| formula | system | theory | remark | result |
|---|---|---|---|---|
| β-Si3N4(0001), surface coverage 6.0 NH2 nm⁻² and 6.0 NH nm⁻² | reaction N-H* + SiMe(NMe2)3 → N-SiMe(NMe2)2* + HNMe2 (first ligand exchange), 1.50 nm² surface cell | r2SCAN+rVV10 | - | Bader charge of the reacting H atom at the transition state 0.48 e; Bader charge of the reacting Si atom at the transition state 3.08 e |
| amorphous HfO2 film surface with an areal OH density of 6.7/nm² | reaction [C6H5N]H* + Hf(NMe2)4 → [C6H5N]Hf(NMe2)3* + HNMe2 (Hf(NMe2)4 = tetrakis(dimethylamido)hafnium) at a full inhibitor layer of aniline (bound by aniline + OH* → C6H6N* + H2O; 4.2 per nm²), 1.19 nm² supercell | r2SCAN+rVV10 | an unconfirmed saddle; one patch of a glass that a learned potential made | Bader charge of the reacting H atom at the transition state 0.46 e; Bader charge of the reacting Hf atom at the transition state 2.42 e |
| hydroxylated m-ZrO2(-111) surface (4.5 bridging OH/nm²) | reaction O-H* + RuO4 → O-RuO3(OH)*, 1.33 nm² supercell | r2SCAN+rVV10 | - | Bader charge of the reacting H atom at the transition state 0.61 e; Bader charge of the reacting Ru atom at the transition state 2.42 e |
| hydroxyl-terminated α-Al2O3(0001), 15.3 bridging OH per nm² | reaction O-H* + HfI4 → O-HfI3* + HI (first ligand exchange), 1.37 nm² surface cell | r2SCAN+rVV10 | - | Bader charge of the reacting H atom at the transition state 0.24 e; Bader charge of the reacting Hf atom at the transition state 2.40 e; Bader charge of the reacting I atom at the transition state -0.31 e |
| amorphous TiO2 with 4.1 OH per nm² | reaction O-H* + HfCl4 → O-HfCl3* + HCl at a full inhibitor layer of aniline (bound by aniline + OH* → C6H6N* + H2O; 2.7 per nm²), less one molecule per cell,, 1.46 nm² cell | r2SCAN+rVV10 | one patch of a glass that a learned potential made | Bader charge of the reacting H atom at the transition state 0.37 e; Bader charge of the reacting Hf atom at the transition state 2.54 e; Bader charge of the reacting Cl atom at the transition state -0.40 e |
| amorphous SiO2 film surface with an areal OH density of 4.1/nm² | reaction O-H* + RuO4 → O-RuO3(OH)* at a full inhibitor layer of butanoic acid (bound by nPrCOOH + OH* → C4H7O2* + H2O; 3.4 per nm²), 1.45 nm² supercell | r2SCAN+rVV10 | an unconfirmed saddle; one patch of a glass that a learned potential made; the slab has a lower form | Bader charge of the reacting H atom at the transition state 0.65 e; Bader charge of the reacting Ru atom at the transition state 2.42 e |
| AlN(0001) with every outermost Al atom capped, 75% by NH2 and 25% by NH3 | reaction N-H* + HfCp2Cl2 → N-Hf(C5H5)2Cl* + HCl (HfCp2Cl2 = dichlorobis(cyclopentadienyl)hafnium), 1.00 nm² supercell | r2SCAN+rVV10 | the polar slab has an unscreened field | Bader charge of the reacting H atom at the transition state 0.47 e; Bader charge of the reacting Hf atom at the transition state 2.31 e; Bader charge of the reacting Cl atom at the transition state -0.69 e |
| hydroxylated wurtzite ZnO(0001), with 5.6 bridging OH per nm² | reaction O-H* + SiH3(NiPr2) → O-SiH3* + HNiPr2 (first ligand exchange), 1.08 nm² cell | r2SCAN+rVV10 | the polar slab has an unscreened field | Bader charge of the reacting H atom at the transition state 0.56 e; Bader charge of the reacting Si atom at the transition state 2.95 e; Bader charge of the reacting N atom at the transition state -1.32 e |